[Ce(C<sub>2</sub>H<sub>5</sub>NO<sub>2</sub>)<sub>2</sub>(OH)<sub>2</sub>(H<sub>2</sub>O)<sub>4</sub>]²⁺(aq) (dodecahedral, singlet, ligand bound by 2 carboxyl O, protonated at amine N ×2; ligand, in any protonation state: glycinate) was studied in ωB97M-V/SMD//B3LYP-D4 with no outer waters, where its lowest cerium–carboxyl oxygen Wiberg bond order equals 0.46, its largest Wiberg bond index between Ce and a carboxyl O of the ligand equals 0.47, its smallest Wiberg bond order among the Ce–OH bonds equals 1.14, its highest Wiberg bond index (WBI) between Ce and a hydroxide ligand equals 1.17, its minimum Ce–water Wiberg bond order equals 0.24 and its largest Wiberg index between cerium and any aqua ligand equals 0.32.